Simulation summary

Calculations on a Zn atom (bonded to 4 O at 1.95 to 2.06 Å) in amorphous indium-zinc oxide (1:5 In:Zn) (defect-free, quenched sample 6) with HSE06 on r2SCAN geometries (remark: such values missed their lab check; a learned potential made the glass) yield a quadrupole coupling C_Q of ⁶⁷Zn of 22.2 MHz.

With HSE06 on r2SCAN geometries, we obtain for a Zn atom (bonded to 3 O; to 4 O without the defect; 3.77 Å from the defect) at interstitial H (charge -1; as a hydroxyl; nearest metals Zn at 2.3 Å, In at 2.5 Å, Ga at 2.8 Å, In at 3.0 Å and Zn at 3.2 Å) in amorphous multicomponent oxide with In, Ga and Zn cations in a mole ratio of 5:1:6 (remark: such values missed their lab check; a learned potential made the glass; it may ionize in a larger cell; metals trap two of the electrons, and in HSE06 such forms are almost never as stable as charge +1; includes a lasting rearrangement of the glass) a quadrupole coupling C_Q of ⁶⁷Zn of 16.5 MHz.

Calculations on a Zn atom (bonded to 4 O at 1.92 to 2.05 Å) in amorphous gallium-zinc oxide (1:2 Ga:Zn) (defect-free, quenched sample 6) with HSE06 on r2SCAN geometries (remark: such values missed their lab check; a learned potential made the glass) yield a quadrupole coupling C_Q of ⁶⁷Zn of -16.0 MHz.

With HSE06 on r2SCAN geometries, we obtain for a Zn atom (bonded to 4 O; 3.80 Å from the defect) at an O vacancy (charge 0; the missing O was bonded to 3 In; nearest metals In at 1.9 Å, In at 2.0 Å, In at 2.6 Å, Ga at 2.7 Å and Ga at 3.2 Å) in amorphous In-Ga-Zn oxide (In:Ga:Zn = 2:1:3) (remark: such values missed their lab check; a learned potential made the glass; the sign means little, as η is near 1) a quadrupole coupling C_Q of ⁶⁷Zn of -16.2 MHz.

Calculations on a Zn atom (bonded to 4 O; to 5 O without the defect; 2.26 Å from the defect) at interstitial H (charge -1; as a hydroxyl; nearest metals Zn at 2.3 Å, Zn at 2.3 Å, Zn at 2.4 Å, Zn at 2.6 Å and Zn at 2.9 Å) in amorphous Ga-Zn oxide (Ga:Zn = 1:5) with HSE06 on r2SCAN geometries (remark: such values missed their lab check; a learned potential made the glass; it may ionize in a larger cell; metals trap two of the electrons, and in HSE06 such forms are almost never as stable as charge +1; includes a lasting rearrangement of the glass) yield a quadrupole coupling C_Q of ⁶⁷Zn of 20.9 MHz.

Calculations on a Zn atom (bonded to 4 O; 2.41 Å from the defect) at interstitial H (charge +1; as a hydroxyl; nearest metals Zn at 2.3 Å, Zn at 2.4 Å, In at 2.5 Å, Zn at 2.5 Å and Zn at 2.6 Å) in amorphous indium-zinc oxide (1:2 In:Zn) with HSE06 on r2SCAN geometries (remark: such values missed their lab check; a learned potential made the glass) yield a quadrupole coupling C_Q of ⁶⁷Zn of 16.6 MHz.

Calculations on a Zn atom (bonded to 4 O; 3.71 Å from the defect) at interstitial H (charge -1; as H on metal; nearest metals Zn at 1.7 Å, Zn at 1.7 Å, Zn at 3.1 Å, Zn at 3.1 Å and Zn at 3.3 Å) in amorphous multicomponent oxide with In, Ga and Zn cations in a mole ratio of 1:3:6 with HSE06 on r2SCAN geometries (remark: such values missed their lab check; a learned potential made the glass; usually not the lowest form at this charge) yield a quadrupole coupling C_Q of ⁶⁷Zn of 11.7 MHz.

Calculations on a Zn atom (bonded to 4 O; to 5 O without the defect; 2.75 Å from the defect) at an O vacancy (charge +2; the missing O was bonded to 1 Ga and 3 Zn; nearest metals Ga at 2.1 Å, Zn at 2.7 Å, Zn at 2.8 Å, Zn at 2.9 Å and Ga at 3.2 Å) in amorphous Ga-Zn oxide (Ga:Zn = 1:1) with LAK on r2SCAN geometries (remark: such values missed their lab check; a learned potential made the glass; includes a lasting rearrangement of the glass) yield a quadrupole coupling C_Q of ⁶⁷Zn of 15.6 MHz.

Calculations on a Zn atom (bonded to 4 O at 1.91 to 2.11 Å) in amorphous Ga-Zn oxide (Ga:Zn = 2:1) (defect-free, quenched sample 7) with HSE06 on r2SCAN geometries (remark: such values missed their lab check; a learned potential made the glass) yield a quadrupole coupling C_Q of ⁶⁷Zn of 33.8 MHz.

With r2SCAN meta-GGA, we obtain for a Zn atom (bonded to 4 O; to 5 O without the defect; 2.33 Å from the defect) at interstitial H (charge -1; as a hydroxyl; nearest metals Zn at 2.3 Å, In at 2.5 Å, In at 2.7 Å, In at 2.8 Å and In at 2.9 Å) in amorphous In-Zn oxide (In:Zn = 2:1) (remark: such values missed their lab check; a learned potential made the glass; it may ionize in a larger cell; metals trap two of the electrons, and in HSE06 such forms are almost never as stable as charge +1) a quadrupole coupling C_Q of ⁶⁷Zn of 26.2 MHz and a field-gradient asymmetry η of 0.67.

With HSE06 on r2SCAN geometries, we obtain for a Zn atom (bonded to 4 O at 1.87 to 2.11 Å) in amorphous indium-zinc oxide (1:1 In:Zn) (defect-free, quenched sample 7) (remark: such values missed their lab check; a learned potential made the glass) a quadrupole coupling C_Q of ⁶⁷Zn of 36.4 MHz.

With LAK on r2SCAN geometries, we obtain for a Zn atom (bonded to 4 O; 3.61 Å from the defect) at interstitial H (charge -1; as H on metal; nearest metals Zn at 1.6 Å, Zn at 1.9 Å, In at 2.2 Å, Zn at 3.0 Å and Zn at 3.1 Å) in amorphous indium-zinc oxide (1:3 In:Zn) (remark: such values missed their lab check; a learned potential made the glass; usually not the lowest form at this charge) a quadrupole coupling C_Q of ⁶⁷Zn of 11.1 MHz.